Computed values

We ran PBEsol on Ga_Sn in Rh₃BSn (I4/mcm) (1 out of 6) and found that its N(E) within ~0.4 eV of EF is 0.512 states/eV per atom.